* CoNSe (space group C2/m, no. 12): r2SCAN+rVV10 mean atoms-in-molecules (AIM) charge on Co 0.53 e, mean atoms-in-molecules (AIM) charge on N -0.02 e, mean atoms-in-molecules (AIM) charge on Se -0.51 e
* Pt₂GeO₆ (space group C2/m, no. 12): r2SCAN+rVV10 mean atoms-in-molecules (AIM) charge on Pt 1.61 e, mean atoms-in-molecules (AIM) charge on Ge 2.42 e, mean atoms-in-molecules (AIM) charge on O -0.94 e
* Mg₂TaNb₂O₈ (space group P1̄, no. 2): r2SCAN mean atoms-in-molecules (AIM) charge on Mg 1.75 e, mean atoms-in-molecules (AIM) charge on Ta 2.88 e, mean atoms-in-molecules (AIM) charge on Nb 2.29 e, mean atoms-in-molecules (AIM) charge on O -1.37 e
* M-type hexaferrite BaFe₁₂O₁₉: r2SCAN+U mean atoms-in-molecules (AIM) charge on Ba 1.61 e, mean atoms-in-molecules (AIM) charge on Fe 1.89 e, mean atoms-in-molecules (AIM) charge on O -1.28 e
* GaAl (space group C2/m): r2SCAN mean atoms-in-molecules (AIM) charge on Ga -0.43 e, mean atoms-in-molecules (AIM) charge on Al 0.43 e
* C₁₂H₈Cl₂FeO₄S₈ (space group P1̄, no. 2): r2SCAN+rVV10 mean atoms-in-molecules (AIM) charge on Fe 1.78 e, mean atoms-in-molecules (AIM) charge on H 0.09 e, mean atoms-in-molecules (AIM) charge on C 0.10 e, mean atoms-in-molecules (AIM) charge on O -1.23 e, mean atoms-in-molecules (AIM) charge on S 0.31 e, mean atoms-in-molecules (AIM) charge on Cl -0.62 e
* Mn₇V₅O₁₆ (space group P2₁/c, no. 14): r2SCAN+U mean atoms-in-molecules (AIM) charge on Mn 1.63 e, mean atoms-in-molecules (AIM) charge on V 1.95 e, mean atoms-in-molecules (AIM) charge on O -1.32 e
* Ca₃Rh₆Sn₅ (space group Pmmn, no. 59): r2SCAN mean atoms-in-molecules (AIM) charge on Ca 1.41 e, mean atoms-in-molecules (AIM) charge on Rh -0.85 e, mean atoms-in-molecules (AIM) charge on Sn 0.17 e
* Rh2ZnSi (space group Fm-3m): r2SCAN mean atoms-in-molecules (AIM) charge on Rh -0.65 e, mean atoms-in-molecules (AIM) charge on Zn 0.59 e, mean atoms-in-molecules (AIM) charge on Si 0.71 e
* Ni₂SnGe (space group Pbcm, no. 57): r2SCAN mean atoms-in-molecules (AIM) charge on Ni -0.30 e, mean atoms-in-molecules (AIM) charge on Sn 0.47 e, mean atoms-in-molecules (AIM) charge on Ge 0.12 e
* Ir₂AuSi₄ (space group R3̄m, no. 166): r2SCAN mean atoms-in-molecules (AIM) charge on Ir -2.04 e, mean atoms-in-molecules (AIM) charge on Au -0.48 e, mean atoms-in-molecules (AIM) charge on Si 1.14 e
* LiMoBr6 (space group C2/m): r2SCAN+U+rVV10 mean atoms-in-molecules (AIM) charge on Li 0.91 e, mean atoms-in-molecules (AIM) charge on Mo 1.80 e, mean atoms-in-molecules (AIM) charge on Br -0.45 e
* Sr2MgPd3Sb4 (space group P-4m2): r2SCAN mean atoms-in-molecules (AIM) charge on Sr 1.44 e, mean atoms-in-molecules (AIM) charge on Mg 1.57 e, mean atoms-in-molecules (AIM) charge on Pd -0.73 e, mean atoms-in-molecules (AIM) charge on Sb -0.56 e
* TiRhIrCu (space group F4̄3m, no. 216): r2SCAN mean atoms-in-molecules (AIM) charge on Ti 1.59 e, mean atoms-in-molecules (AIM) charge on Rh -0.62 e, mean atoms-in-molecules (AIM) charge on Ir -1.11 e, mean atoms-in-molecules (AIM) charge on Cu 0.14 e
* MoCr₂Si₆ (space group C222, no. 21): r2SCAN mean atoms-in-molecules (AIM) charge on Mo 0.08 e, mean atoms-in-molecules (AIM) charge on Cr 0.47 e, mean atoms-in-molecules (AIM) charge on Si -0.17 e
* AcInSe3 (space group C2/m): r2SCAN+rVV10 mean atoms-in-molecules (AIM) charge on In 1.16 e, mean atoms-in-molecules (AIM) charge on Ac 2.04 e, mean atoms-in-molecules (AIM) charge on Se -1.07 e
* MgCo₂IrC (space group P4/mmm, no. 123): r2SCAN mean atoms-in-molecules (AIM) charge on Mg 1.62 e, mean atoms-in-molecules (AIM) charge on Co 0.15 e, mean atoms-in-molecules (AIM) charge on Ir -0.79 e, mean atoms-in-molecules (AIM) charge on C -1.13 e
* La₈CuIn₂ (space group C2/m, no. 12): r2SCAN mean atoms-in-molecules (AIM) charge on La 0.65 e, mean atoms-in-molecules (AIM) charge on Cu -1.69 e, mean atoms-in-molecules (AIM) charge on In -1.74 e
* K₃LiZr₂Te₆ (space group C2/m, no. 12): r2SCAN+rVV10 mean atoms-in-molecules (AIM) charge on K 0.78 e, mean atoms-in-molecules (AIM) charge on Li 0.90 e, mean atoms-in-molecules (AIM) charge on Zr 1.87 e, mean atoms-in-molecules (AIM) charge on Te -1.16 e
* RuNb₃S₆ (space group P6₃22, no. 182): r2SCAN mean atoms-in-molecules (AIM) charge on Ru 0.68 e, mean atoms-in-molecules (AIM) charge on Nb 1.56 e, mean atoms-in-molecules (AIM) charge on S -0.89 e
* Ag₆TiCl₁₂ (space group R3̄, no. 148): r2SCAN+rVV10 mean atoms-in-molecules (AIM) charge on Ag 0.73 e, mean atoms-in-molecules (AIM) charge on Ti 2.08 e, mean atoms-in-molecules (AIM) charge on Cl -0.54 e
* YCd₃ (space group Cmcm, no. 63): r2SCAN mean atoms-in-molecules (AIM) charge on Y 1.55 e, mean atoms-in-molecules (AIM) charge on Cd -0.52 e
* CaPdCl₆ (space group P3̄1c, no. 163): r2SCAN+rVV10 mean atoms-in-molecules (AIM) charge on Ca 1.59 e, mean atoms-in-molecules (AIM) charge on Pd 1.04 e, mean atoms-in-molecules (AIM) charge on Cl -0.44 e
* Ba₅Sr₂Zn (space group Pbam, no. 55): r2SCAN mean atoms-in-molecules (AIM) charge on Ba 0.26 e, mean atoms-in-molecules (AIM) charge on Sr 0.38 e, mean atoms-in-molecules (AIM) charge on Zn -1.91 e